* pristine ruthenium (0001) substrate, surface Ru atom (bonded to 9 Ru, and to 2 C of the adsorbate; 0.1 Å above the adsorbate-free surface's top heavy atom) beside intact adsorbed C2H4, at a coverage of 0.99/nm²: r2SCAN ΔSCF on r2SCAN+rVV10 geometries Ru 3d5/2 BE (vs. EF, one-point calibration to experiment) 279.87 eV, Ru 3d5/2 binding energy shift relative to the substrate peak -0.12 eV, initial-state term of ΔEB(Ru 3d5/2) relative to the substrate line -0.13 eV, final-state contribution to the Ru 3d5/2 core-level shift relative to the substrate peak 0.01 eV